Compound	Case	Theory	Remark	Added area-specific resistance vs. the undoped boundary [fΩ m²]	ASR (area-specific resistance) [fΩ m²]	Mean electron reflectance [%]	Landauer conductance per unit area [×10¹⁵ S/m²]
substitutional Cl on Si sites at the (101) twin boundary in C54 TiSi2	1.24 solute atoms nm⁻², cell setting with a shortest and c longest	LAK + Landauer transport	the same calculation in r2SCAN missed its lab check on pure metals' clean boundaries; the solute hardly binds there; the solute's site lies off the boundary plane; may not be converged	0.147	1.11	41.8	0.3762
Mn-decorated Σ5 (310)[001] symmetric tilt GB in face-centred cubic Ir	substitutional solute on the Ir site, 4.28 atoms nm⁻²	LDA + Landauer transport	the same calculation in r2SCAN missed its lab check on pure metals' clean boundaries; the solute changed the boundary's structure; what a magnetic solute adds depends strongly on the functional; may not be converged	-0.023	0.754	60.8	0.8072
Ta at the Σ3 (111)[1-10] symmetric tilt grain boundary in bcc W	substituting for W, 1.44 solute atoms per nm²	r2SCAN + Landauer transport	this method missed its lab check on pure metals' clean boundaries; may not be converged	-0.010	1.46	55.3	0.3788
Mo at the Σ9 (221)[1-10] symmetric tilt grain boundary in fcc Rh	substituting for Rh, 4.62 solute atoms per nm²	r2SCAN + Landauer transport	this method missed its lab check on pure metals' clean boundaries; may not be converged	0.204	0.608	57.8	0.9508